| compound | space group | theory | resistivity times mean free path along worst axis [×10⁻¹⁶ Ω m²] |
|---|---|---|---|
| PtAu₃Ga₂ | Cmc2₁ | r2SCAN meta-GGA | 18.5 |
| La₂Pd₂GeAs | P-6m2 | r2SCAN meta-GGA | 60.5 |